{"formula": "CsCNS", "sg": "Pnma", "xc": "RPBE", "remark": "doubtful: it includes the strain energy of another functional's geometry", "formation energy [eV atom⁻¹]": -0.4, "experiment": "formation enthalpy -50 kcal/mol (298 K, thiocyanate)"}
{"formula": "Cr₃Ru₃B", "sg": "Fd-3m", "xc": "DFT-PBE", "formation energy [eV atom⁻¹]": 0.3}
{"formula": "Sr2PbTiO6", "sg": "P4/mmm", "xc": "DFT-PBEsol", "formation energy [eV atom⁻¹]": -2.5}
{"formula": "rock-salt ZrO", "sg": "Fm-3m", "xc": "DFT (LDA)", "remark": "doubtful: it includes the strain energy of another functional's geometry", "formation energy [eV atom⁻¹]": -2.8}
{"formula": "Ta₃NbC₂", "sg": "P2/m", "xc": "SCAN", "remark": "doubtful: it includes the strain energy of another functional's geometry", "formation energy [eV atom⁻¹]": -0.6}
{"formula": "LaNi₂Si₂", "sg": "I4/mmm", "xc": "DFT-r2SCAN", "formation energy [eV atom⁻¹]": -0.8}
{"formula": "Ba2ZrTiO6", "sg": "P4mm", "xc": "DFT-PBE", "remark": "doubtful: it includes the strain energy of another functional's geometry", "formation energy [eV atom⁻¹]": -3.2}
{"formula": "HfSnSiGeO₈", "sg": "I-4m2", "xc": "MACE-MPA-0 (machine-learned potential)", "formation energy [eV atom⁻¹]": -2.5}
{"formula": "MnSn₂", "sg": "Fddd", "xc": "MACE-MPA-0 (machine-learned potential)", "remark": "not the ground state", "formation energy [eV atom⁻¹]": 0.0, "experiment": "MnSn2 (tetragonal, I4/mcm): formation enthalpy -27.4 kJ/mol (298 K)"}
{"formula": "InNa₃Se₂", "sg": "Pmmm", "xc": "DFT-PBEsol", "formation energy [eV atom⁻¹]": -0.6}
{"formula": "rutile-type RuO₂", "xc": "revPBE", "remark": "doubtful: it includes the strain energy of another functional's geometry", "formation energy [eV atom⁻¹]": -0.9, "experiment": "formation enthalpy -72.8 kcal/mol (298 K)"}
{"formula": "BaAgBi", "sg": "P63/mmc", "xc": "WC", "formation energy [eV atom⁻¹]": -0.7}